{"formula": "Cd₂IrY", "sg": "Cmcm", "xc": "r2SCAN meta-GGA", "B_0 [GPa]": 93}
{"formula": "Ga₂HgSe₂", "sg": "R-3m", "xc": "r2SCAN+D4", "B_0 [GPa]": 24}
{"formula": "Al₃Co₄Si", "sg": "P4/mmm", "xc": "r2SCAN meta-GGA", "B_0 [GPa]": 202}
{"formula": "SnPd₂Ca₂", "sg": "Fdd2", "xc": "r2SCAN meta-GGA", "B_0 [GPa]": 60}
{"formula": "IrSc₆O₁₂", "sg": "R-3", "xc": "r2SCAN meta-GGA", "B_0 [GPa]": 178}
{"formula": "PbTb2I2", "sg": "P-3m1", "xc": "r2SCAN+rVV10", "B_0 [GPa]": 25}
{"formula": "BeZn₃O₄", "sg": "I-42m", "xc": "r2SCAN+rVV10", "B_0 [GPa]": 170}
{"formula": "Zn₄NiCe", "sg": "P-6m2", "xc": "r2SCAN meta-GGA", "B_0 [GPa]": 93}
{"formula": "Pr2N", "sg": "R-3m", "xc": "r2SCAN meta-GGA", "B_0 [GPa]": 58}
{"formula": "Pb₆GeO₈", "sg": "F-43m", "xc": "r2SCAN meta-GGA", "B_0 [GPa]": 32}
{"formula": "PdTiGe", "sg": "Pnma", "xc": "r2SCAN meta-GGA", "B_0 [GPa]": 165}
{"formula": "Y3PtAg2", "sg": "P-3m1", "xc": "r2SCAN meta-GGA", "B_0 [GPa]": 87}